- 3C-silicon carbide, Ag-on-Si substitution, neutral, 3 unpaired electrons: r²SCAN Ag displacement from the ideal lattice site 0.00 Å